{"compound": "amorphous HfO2 between Ti3AlC(001) electrodes", "system": "Al atom (bonded to 1 O at 1.85 Å and 6 Ti at 2.73 to 2.85 Å; bonded to the added O; 0.3 Å into the electrode from the electrode's outer plane) at interstitial O (1.2 Å outside the electrode's outer plane) in a stack", "method": "r2SCAN ΔSCF", "remark": "atoms' shifts narrowly missed their lab check; one small model of the interface; includes a wider rearrangement of the stack; the stack's own moments are left out", "Al 2p XPS peak position in binding energy (EF = 0, calibrated to one measured peak) [eV]": 72.24}